{"compound": "the gas-phase insertion TaCl5 + SiHCl → Ta(SiHCl2)Cl4", "method": "ωB97X-D3(BJ)", "remark": "an atom bridges the metal and another atom in the product", "Hirshfeld charge on the Ta in the product [e]": 0.46, "Hirshfeld charge on the Si in the product [e]": 0.20}